First-principles data

Compound, Space group, Method, Remark, ΔE_mix vs. F4̄3m AlAs and F4̄3m AlP [meV atom⁻¹]
Al4AsP3, P-43m, PBE, doubtful: it includes the strain energy of another functional's geometry, 5.747